Simulation summary

Compound, Symmetry, System, Method, Remark, Formation energy [eV]
Ag5Cu4, No. 164, "neutral Ag monovacancy (V_Ag) (site 3 of 3), 36-atom cell, Cu-rich growth conditions", r2SCAN, -, 0.86
LiH2SeI, Pmma, "neutral I vacancy, 40-atom cell, from the pure elements", MACE-MPA-0 (machine-learned potential), -, 1.59
Sn4Ge2STe5, No. 156, "neutral Sn monovacancy (V_Sn) (site 1 of 4), supercell size: 36 atoms, reference: pure elements", PBEsol, -, 0.66
Hg3Zn3S2Se4, P3m1, "neutral S vacancy (next to 4 Hg), 48-atom cell, from the pure elements", WC, doubtful: it includes the strain energy of another functional's geometry, 3.13
YSc4CuS8, No. 160, "neutral Sc monovacancy (V_Sc) (4-fold site), supercell size: 28 atoms, reference: pure elements", PBEsol, -, 6.82
Pd2AuAgSn4, P2/m, "neutral Sn vacancy (next to 2 Ag, 1 Au and 3 Pd), 32-atom cell, from the pure elements", PBEsol, -, 1.97
Ta2TiC3, No. 47, "neutral C monovacancy (V_C) (site 1 of 4), supercell size: 48 atoms, reference: pure elements", vdW-DF3-opt1, doubtful: it includes the strain energy of another functional's geometry, 0.90
ordered Sc2Hf0.5Ti0.5O5, No. 8, "neutral O monovacancy (V_O) (site 5 of 10), supercell size: 48 atoms, reference: pure elements", HSE06, doubtful: it includes the strain energy of another functional's geometry, 6.71
BaCaRh2Ge2, P4mm, "neutral Rh vacancy, 24-atom cell, from the pure elements", HSE06, doubtful: it includes the strain energy of another functional's geometry, 2.53
ordered TaW4.5Mo0.5, No. 139, "neutral W monovacancy (V_W) (site 1 of 4), supercell size: 24 atoms, reference: pure elements", r2SCAN+SOC, -, 3.83
K3Au3As2, No. 166, "neutral K monovacancy (V_K) (14-fold site), supercell size: 32 atoms, reference: pure elements", r2SCAN, -, 2.08
PtNiCu6, C2/m, "neutral Ni-on-Pt antisite, 32-atom cell, from the pure elements", PBEsol, -, 0.55
W3ReS2Se6, No. 6, "neutral Se monovacancy (V_Se) (site 1 of 6), supercell size: 24 atoms, reference: pure elements", r2SCAN+rVV10, "doubtful: the cells may differ in a second way, such as a distortion that only some of them made, so their differences needn't come from the stated change", 2.99
Mg3In, P63/mmc, "neutral Mg vacancy, 24-atom cell, In-rich", HSE06, doubtful: it includes the strain energy of another functional's geometry, 0.39
ScNb2Si2, P4/mbm, "neutral Nb vacancy, 30-atom cell, from the pure elements", PET-OMat-S (machine-learned potential), -, 3.19
Y4SnC2Bi, No. 187, "neutral Y monovacancy (V_Y) (site 2 of 2), supercell size: 32 atoms, reference: pure elements", PBEsol, doubtful, 5.15